Simulation summary

Crystal  Case  Functional  Direction-independent on-site spring constant k of zinc [eV/Å²]
zinc-blende GaP  substitutional Zn on the Ga site (ZnGa), charge state -1  DFT-r2SCAN  7.8